Simulation summary

H$_2$ adsorbed on the Mo(110) surface with 2.3 preadsorbed acetylacetonate ligands per nm² (1.75 nm² cell, acac: acetylacetonate) was studied in optB88-vdW//rev-vdW-DF2 (remark: the same calculation in rev-vdW-DF2 missed its lab check on clean surfaces; it may split as it lands; the layer has a lower arrangement that the search missed; the clean surface's cell may differ in width), where its change in adsorption energy relative to the clean surface (positive = weaker binding) equals 0.13 eV.

Within RPBE//rev-vdW-DF2, CHOH on the methylcyclopentadienyl-modified Ru(0001) slab (initial MeCp surface density 1.9 per nm²) (surface cell area 1.59 nm²) (remark: the same calculation in rev-vdW-DF2 missed its lab check on clean surfaces; an adsorbed state may be short-lived; the clean surface's cell may differ in width) is found to have a change in adsorption energy relative to the clean surface (positive = weaker binding) of 0.13 eV.